Calculated properties

Calculations on rhombohedral La2AsTe (R-3m) (+1% (11-20) biaxial strain) with hybrid DFT (HSE06) yield a computed band gap of 0.0 eV.